DFT results

We ran r²SCAN on an O atom (bonded to 1 Ga and 2 Zn; 3.72 Å from the defect) at an O vacancy holding one H (charge -1; as H on metal; the missing O was bonded to 3 In and 1 Ga; nearest metals Zn at 1.4 Å, In at 1.8 Å, In at 2.3 Å, Ga at 3.0 Å and Ga at 3.5 Å) in underdense amorphous InGaZnO4 of density 5.53 g/cm³ (remark: such values missed their lab check; a learned potential made the glass; metals trap two of the electrons, and in HSE06 such forms are almost never as stable as charge +1; includes a lasting rearrangement of the glass) and found that its quadrupole coupling C_Q of ¹⁷O is 5.34 MHz and its field-gradient asymmetry η is 0.31.
We ran HSE on C on O's site next to a vacancy of O in HfZrO4 (Pc) (polar orthorhombic phase, Hf and Zr in alternate (001) planes, charge -1, spin 1/2, on the O site with 1 Hf and 2 Zr at a mean 2.11 Å and the O site with 2 Hf and 2 Zr at a mean 2.19 Å, about C1 symmetry, nucleus: Hf with 5 O at 2.08 to 2.21 Å and 1 C at 2.12 Å, 3.93 Å from the atom with the most spin) (remark: this charge is never the stable one; the isotropic part lacks core polarization) and found that its isotropic ¹⁷⁷Hf hyperfine coupling a is 23.6 MHz and its axial ¹⁷⁷Hf hyperfine coupling b (A∥ = a + 2b) is 5.59 MHz.
We ran CCSD(T)//ωB97X-D3(BJ) on H atom loss from gaseous IrH3 to form IrH2 (remark: not checked against measurements) and found that its bond dissociation energy at 0 K is 3.22 eV.
We ran HSE06 on r2SCAN+rVV10 geometries on a free-standing (-101) film of 8 cation layers cut from monoclinic (P21/c) HfO2 (in-plane lattice relaxed, with areas as cut, bare) (remark: this method missed its lab check; the k-mesh can miss a band edge) and found that its ionisation energy (from the bulk band edge, mean of both faces) is 7.82 eV.